With vdW-DF3-opt2, we obtain for Y3ZnGa3Ge2 (space group P31m) a density of states within about 0.4 eV of the Fermi level of 0.402 states/eV per atom.
Calculations on Ir5In2Sn5 (space group I4mm) with MS-B86bl (remark: doubtful: the average over energy may be far from the value at the Fermi level itself, and can even change the other way) yield a density of states within about 0.4 eV of the Fermi level of 0.401 states/eV per atom.
Calculations on CaCu2O3 (space group Pmmn) with HSE06 yield a density of states within about 0.4 eV of the Fermi level of 0.185 states/eV per atom.
Calculations on lead substituting for indium (PbIn) in MgRh3In2 (space group P-3m1) (1 in 12) with r2SCAN+rVV10+SOC yield a density of states within about 0.4 eV of the Fermi level of 0.259 states/eV per atom.
Calculations on lithium substituting for zinc (LiZn) in ordered Mg2.5Zn0.5Ag (space group Pbam) (1 in 4) with PBEsol yield a density of states within about 0.4 eV of the Fermi level of 0.297 states/eV per atom.
Calculations on Pb substituting for Au in B11 TiAu (space group P4/nmm) (1 in 16) with r2SCAN (remark: doubtful: the average over energy may be far from the value at the Fermi level itself, and can even change the other way) yield a density of states within about 0.4 eV of the Fermi level of 0.530 states/eV per atom.
With r2SCAN+rVV10+SOC, we obtain for aluminum substituting for tin (AlSn) (next to 4 Hf, 4 Nb and 1 Zr) in ordered Hf0.5Zr0.5NbSn (space group I4mm) (1 in 10) a density of states within about 0.4 eV of the Fermi level of 0.596 states/eV per atom.
With MS0, we obtain for the neutral nickel vacancy (VNi) in Rh2NiAl3 (space group P4/mmm) (24-atom cell) a density of states within about 0.4 eV of the Fermi level of 0.307 states/eV per atom.
With PBEsol, we obtain for chromium substituting for tantalum (CrTa) in HfZrTaS6 (space group P3m1) (1 in 4) (remark: doubtful: the run may have ended in a false, metastable or unconverged electronic or spin state) a density of states within about 0.4 eV of the Fermi level of 0.326 states/eV per atom, a net spin moment of the cell of 0.000 μB and a largest spin moment on one atom of 0.000 μB.
With PBEsol, we obtain for titanium substituting for manganese (TiMn) in La2MnIr3P4 (space group P-4m2) (1 in 4) a density of states within about 0.4 eV of the Fermi level of 0.509 states/eV per atom, a spin polarisation near the Fermi level of -8.45 %, a net spin moment of the cell of 8.672 μB and a largest spin moment on one atom of 2.725 μB.
With HSE06, we obtain for magnesium substituting for tungsten (MgW) in WP2 (space group Cmc21) (1 in 12) a density of states within about 0.4 eV of the Fermi level of 0.144 states/eV per atom.
Calculations on a neutral Ti vacancy in HfTiAl4 (space group F-43m) (48-atom cell) with AM05 yield a density of states within about 0.4 eV of the Fermi level of 0.432 states/eV per atom.